Calculations on InB5As6 [Amm2] (6 GPa) with GFN1-xTB (tight binding) (remark: doubtful: it relaxed to a cell whose proportions differ from the given one's by over 8%) yield an electronic DOS in a window of about ±0.4 eV centered on the Fermi energy of 0.213 states/eV per atom.

With rev-vdW-DF2, we obtain for ordered ReS0.75Se0.75Te0.5 [P3m1] (at the lattice parameters of W4S3Se3Te2) an electronic DOS in a window of about ±0.4 eV centered on the Fermi energy of 0.827 states/eV per atom, a spin polarization ratio near the Fermi energy of 3.57 % and a largest atomic spin magnetic moment of 0.272 Bohr magnetons.

With revTPSS, we obtain for ZrTi5N6 [C2/m] (+2.4% uniaxial strain along [100]) an electronic DOS in a window of about ±0.4 eV centered on the Fermi energy of 0.412 states/eV per atom.

With PBEsol, we obtain for Ti2Mo9Cu [C2/m] (strained +2.25% in shear between [100] and [001]) an electronic DOS in a window of about ±0.4 eV centered on the Fermi energy of 0.737 states/eV per atom and a ΔE vs. the undeformed cell of 2.112 meV per atom.

Calculations on Hf3WO8 [C222] with AM05 (remark: doubtful: a missing or small moment may come from starting with too little spin, or none) yield an electronic DOS in a window of about ±0.4 eV centered on the Fermi energy of 0.546 states/eV per atom.

Calculations on ordered Ta0.5Nb0.5C [Cm] (+0.5% [001] uniaxial strain) with PBE yield an electronic DOS in a window of about ±0.4 eV centered on the Fermi energy of 0.332 states/eV per atom.

With PBEsol, we obtain for Sr3LaTaAl3O12 [Amm2] an electronic DOS in a window of about ±0.4 eV centered on the Fermi energy of 0.252 states/eV per atom.

With r2SCAN, we obtain for TiRuNi2Si8 [P2/m] (4 GPa) an electronic DOS in a window of about ±0.4 eV centered on the Fermi energy of 0.245 states/eV per atom.

Calculations on Cd2ZnO3 [C2/m] (at the lattice parameters of Sn2ZnO3) with PBEsol yield an electronic DOS in a window of about ±0.4 eV centered on the Fermi energy of 0.335 states/eV per atom.

Calculations on Mo5S4Se6 [P-3m1] with PBEsol yield an electronic DOS in a window of about ±0.4 eV centered on the Fermi energy of 0.431 states/eV per atom.

Calculations on Sb4O5S5 [P-1] with PBEsol yield an electronic DOS in a window of about ±0.4 eV centered on the Fermi energy of 0.219 states/eV per atom.

Calculations on Ni4B3 [C2/c] (-3% biaxial strain in the (100) plane) with PBEsol yield an electronic DOS in a window of about ±0.4 eV centered on the Fermi energy of 0.443 states/eV per atom.

With PBEsol, we obtain for β-Cu2P2O7 [C2/m] ((100)-plane biaxial strain: +0.5%) (remark: not the ground state) an electronic DOS in a window of about ±0.4 eV centered on the Fermi energy of 0.182 states/eV per atom, a spin polarization ratio near the Fermi energy of -17.25 %, a largest atomic spin magnetic moment of 0.596 Bohr magnetons, a ΔE vs. the undeformed cell of 0.185 meV per atom and an average in-plane stress (tensile positive) of 0.893 GPa.

With PBEsol, we obtain for InAl6N5As2 [Imm2] an electronic DOS in a window of about ±0.4 eV centered on the Fermi energy of 0.176 states/eV per atom.

Calculations on W3ZrSe8 [Pmm2] (+1% [001] uniaxial strain) with LDA yield an electronic DOS in a window of about ±0.4 eV centered on the Fermi energy of 0.326 states/eV per atom.

Calculations on NiO [P4/mmm] (at the lattice parameters of SnO) with rev-vdW-DF2 yield an electronic DOS in a window of about ±0.4 eV centered on the Fermi energy of 0.893 states/eV per atom, a spin polarization ratio near the Fermi energy of -44.79 % and a largest atomic spin magnetic moment of 0.912 Bohr magnetons. As measured, unstrained NiO (rock salt, Fm-3m) has an ordered moment of 2 μB (for Ni).

Calculations on TaNbN2 [Pm] (-2% uniaxial strain along [100]) with r2SCAN yield an electronic DOS in a window of about ±0.4 eV centered on the Fermi energy of 0.123 states/eV per atom, a ΔE vs. the undeformed cell of 6.585 meV per atom and a uniaxial stress σ (positive in tension) of -8.932 GPa.

With PBEsol, we obtain for Cr2MnSb3 [P-3m1] (remark: doubtful) an electronic DOS in a window of about ±0.4 eV centered on the Fermi energy of 0.617 states/eV per atom and a largest atomic spin magnetic moment of 2.831 Bohr magnetons.

With rev-vdW-DF2, we obtain for Ge3BiGaTe6 [R3m] (-1.2% biaxial strain in the (0001) plane) (remark: doubtful: the average over energy may be far from the value at the Fermi level itself, and can even change the other way) an electronic DOS in a window of about ±0.4 eV centered on the Fermi energy of 0.357 states/eV per atom.

Calculations on Si3As4 [Fd-3m] with r2SCAN (remark: doubtful) yield an electronic DOS in a window of about ±0.4 eV centered on the Fermi energy of 0.371 states/eV per atom.

Calculations on MoRuN2 [P-3m1] with r2SCAN (remark: doubtful: the cells may differ in a second way, such as a distortion that only some of them made, so their differences needn't come from the stated change) yield an electronic DOS in a window of about ±0.4 eV centered on the Fermi energy of 0.722 states/eV per atom.

Calculations on Pb7Ge3Sn4 [R3m] (at 1.5 GPa) with PBEsol yield an electronic DOS in a window of about ±0.4 eV centered on the Fermi energy of 0.223 states/eV per atom.

Calculations on TiTaNbRu3 [Pmm2] with r2SCAN yield an electronic DOS in a window of about ±0.4 eV centered on the Fermi energy of 0.735 states/eV per atom.

With r2SCAN, we obtain for WPt6Al6 [Cm] (-3% biaxial strain in the (001) plane, other dimensions held) an electronic DOS in a window of about ±0.4 eV centered on the Fermi energy of 0.358 states/eV per atom.

Calculations on W2TiReS8 [P3m1] with PBEsol (remark: doubtful) yield an electronic DOS in a window of about ±0.4 eV centered on the Fermi energy of 0.304 states/eV per atom, a spin polarization ratio near the Fermi energy of 9.38 % and a largest atomic spin magnetic moment of 0.245 Bohr magnetons.

Calculations on TiV3O8 [P2/m] with LDA yield an electronic DOS in a window of about ±0.4 eV centered on the Fermi energy of 0.556 states/eV per atom, a spin polarization ratio near the Fermi energy of 58.03 % and a largest atomic spin magnetic moment of 0.867 Bohr magnetons.

Calculations on KMo2O4 [Fd-3m] with PBE (remark: not the ground state; doubtful) yield an electronic DOS in a window of about ±0.4 eV centered on the Fermi energy of 0.659 states/eV per atom and a spin polarization ratio near the Fermi energy of 66.79 %.

Calculations on BaCo2AsPO8 [R3] (-1% biaxial strain in the (0001) plane) with LDA (remark: doubtful) yield an electronic DOS in a window of about ±0.4 eV centered on the Fermi energy of 0.321 states/eV per atom and a spin polarization ratio near the Fermi energy of -99.07 %.

Calculations on HgSn2ZnO4 [P4/nmm] with PBE+D3(BJ) yield an electronic DOS in a window of about ±0.4 eV centered on the Fermi energy of 0.205 states/eV per atom.

Calculations on ThB12 [Fm-3m] ((111)-plane biaxial strain: +1.2%) with PBEsol yield an electronic DOS in a window of about ±0.4 eV centered on the Fermi energy of 0.131 states/eV per atom, a ΔE vs. the undeformed cell of 4.441 meV per atom and an average in-plane stress (tensile positive) of 7.088 GPa.

With r2SCAN, we obtain for Ti6CN5 [C2/m] (+1.5% biaxial strain in the (100) plane) an electronic DOS in a window of about ±0.4 eV centered on the Fermi energy of 0.359 states/eV per atom, a ΔE vs. the undeformed cell of 7.616 meV per atom and an average in-plane stress (tensile positive) of 8.589 GPa.

With PBEsol, we obtain for CrNiO2 [P3m1] an electronic DOS in a window of about ±0.4 eV centered on the Fermi energy of 0.699 states/eV per atom, a spin polarization ratio near the Fermi energy of -42.85 % and a largest atomic spin magnetic moment of 2.942 Bohr magnetons.